Computed values

| Compound | System | Theory | Remark | Result |
|---|---|---|---|---|
| the reaction Me-amd* → CH3NC(CH3)NCH2* + H* on Ru/Si-terminated CsCl-type RuSi(110) | Me-amd: N,N'-dimethylacetamidinate | optB88-vdW//rev-vdW-DF2 | not checked against measurements | ΔEr (each adsorbed species calculated separately) 0.35 eV |
| Cu(CH3C(O)CHC(CH2)O)(P(CH3)3)* → Cu(P(CH3)3)* + CH3C(O)CHC(CH2)O* on the Cu(111) surface | - | rev-vdW-DF2 | this method puts whole depositions too far uphill | ΔEr (each adsorbed species calculated separately) 0.44 eV |
| Ta(NH2)Br2(ads) → Ta(NH2)Br(ads) + Br(ads) on ε-TaN(10-11) (N termination) | - | RPBE//rev-vdW-DF2 | this method puts whole depositions too far uphill | ΔEr (each adsorbed species calculated separately) -0.68 eV |
| amorphous Al2O3 with 7.2×10¹⁴ OH/cm² | reaction O-H* + butanal → O-(butanal·H)*, A = 1.11 nm² per cell | rev-vdW-DF2//r²SCAN+rVV10 | not checked against measurements; includes a surface proton's move; one patch of a glass that a learned potential made; other bonds change too; the slab has a lower form | energy of the adsorbed products relative to the separated reactants -0.20 eV |